Computed values

[r²SCAN+U] (0 1 1)-oriented CoSO₄ surface (space group No. 62), O termination above a half-occupied layer of Co and O: moment within spheres of topmost atoms (Co) = 2.51 μB
[r²SCAN] (0 0 1)-oriented CrAgF₇ surface (space group No. 62), 2 F (out of CrF₂) termination above F, Cr (out of CrF₂), F, 2 F, F, Ag, Ag, F, 2 F, F, CrF₂, F, F and CrF₂: moment within spheres of topmost atoms (Cr) = 0.79 μB, moment within spheres of topmost atoms (Ag) = 0.41 μB